DFT results

PBEsol on HSE06 geometries gives Cl on the O site (ClO) in cubic Y2O3 (charge 0, spin 1/2, about C1 symmetry, nucleus: Y with 6 O at 2.24 to 2.38 Å, 3.65 Å from the atom with the most spin) a net spin on the atom (in its Voronoi cell) of 0.106 electrons.
DD-PBE0 on HSE06 geometries predicts that interstitial vanadium (V, which isn't a vacancy) in zinc-blende SiGe (F-43m) (an ordered alloy, charge +2, spin 3/2, about Td symmetry, nucleus: V with 4 Si at 2.51 Å and 6 Ge at 2.81 to 2.82 Å, part of the defect and with the most spin) has a net spin on the atom (in its Voronoi cell) of 2.251 electrons.
r2SCAN on HSE06 geometries gives a substitutional Se atom adjacent to a substitutional Au atom (SeSi–AuSi) in diamond cubic Si (charge 0, spin 1/2, about Cs symmetry, nucleus: Si with 4 Si at 2.36 to 2.37 Å, 5.9 Å from the atom with the most spin, mean of 2 alike) (remark: sensitive to the k-mesh) a net spin on the atom (in its Voronoi cell) of 0.037 electrons.
r2SCAN on HSE06 geometries predicts that Ta on the Hf site adjacent to Sc on the Hf site (TaHf–ScHf) in HfZrO4 (Pc, #7) (polar orthorhombic phase, Hf and Zr in alternate (001) planes, charge -1, spin 1/2, about C1 symmetry, nucleus: Zr with 7 O at 2.04 to 2.26 Å, 3.44 Å from the atom with the most spin) has a net spin on the atom (in its Voronoi cell) of 0.016 electrons.
PBEsol on HSE06 geometries gives Se on the O site (SeO) in monoclinic ZrO2 (P2_1/c, #14) (charge -1, spin 1/2, on the O site with 3 Zr at a mean 2.09 Å, about C1 symmetry, nucleus: Se with 4 Zr at 2.48 to 2.96 Å and 3 O at 2.68 to 2.79 Å, part of the defect, 2.49 Å from the atom with the most spin) a net spin on the atom (in its Voronoi cell) of 0.010 electrons.
r2SCAN on HSE06 geometries gives Zn on the Si site (ZnSi) in 3C-SiC (3C polytype, charge 0, spin 1, about C3v symmetry, nucleus: C with 3 Si at 1.85 to 1.87 Å and 1 Zn at 2.09 Å, with the most spin, mean of 3 alike) a net spin on the atom (in its Voronoi cell) of 0.364 electrons.
HSE gives Lu on the Hf site adjacent to C on the O site (LuHf–CO) in baddeleyite-type HfO2 (charge 0, spin 1/2, on the O site with 3 Hf at a mean 2.08 Å, about C1 symmetry, nucleus: Hf with 7 O at 2.04 to 2.24 Å, 3.14 Å from the atom with the most spin) a net spin on the atom (in its Voronoi cell) of 0.010 electrons, a net s spin on the atom (in its PAW sphere) of 0.001 electrons, a net p spin on the atom (in its PAW sphere) of 0.001 electrons and a net d spin on the atom (in its PAW sphere) of 0.008 electrons.
HSE gives Hf on Al's site next to Si on Al's site in wurtzite AlN (P63mc) (charge +1, spin 1/2, about C1 symmetry, nucleus: Si with 4 N at 1.73 to 1.78 Å, part of the defect, 3.25 Å from the atom with the most spin) (remark: sensitive to the k-mesh) a net spin on the atom (in its Voronoi cell) of 0.018 electrons, a net s spin on the atom (in its PAW sphere) of 0.008 electrons, a net p spin on the atom (in its PAW sphere) of 0.008 electrons and a net d spin on the atom (in its PAW sphere) of 0.002 electrons.
r2SCAN on HSE06 geometries predicts that Si on Ga's site next to a vacancy of Ga in zinc-blende GaP (F-43m) (charge +1, spin 3/2, about Cs symmetry, nucleus: P with 4 Ga at 2.36 to 2.37 Å, 6.7 Å from the atom with the most spin, mean of 2 alike) (remark: the ground state is unsure) has a net spin on the atom (in its Voronoi cell) of 0.049 electrons.
DD-PBE0 on HSE06 geometries predicts that Zn on Sn's site in rutile SnO2 (P42/mnm) (charge +1, spin 3/2, about Cs symmetry, nucleus: Sn with 6 O at 2.02 to 2.18 Å, 3.7 Å from the atom with the most spin, mean of 2 alike) (remark: a lower, rearranged state exists) has a net spin on the atom (in its Voronoi cell) of -0.007 electrons.
r2SCAN on HSE06 geometries gives a substitutional Fe atom (FeGe) in diamond-cubic Ge (at the measured lattice, charge -2, spin 2, about D2d symmetry, nucleus: Ge with 4 Ge at 2.43 to 2.45 Å, 6.17 Å from the atom with the most spin, mean of 4 alike) a net spin on the atom (in its Voronoi cell) of 0.009 electrons.
DD-PBE0 on HSE06 geometries predicts that Ti on the Hf site adjacent to P on the Si site (TiHf–PSi) in HfSiO4 (I4_1/amd, #141) (charge -2, spin 1/2, about C1 symmetry, nucleus: Ti with 7 O at 2.05 to 2.55 Å, part of the defect and with the most spin) has a net spin on the atom (in its Voronoi cell) of 0.923 electrons.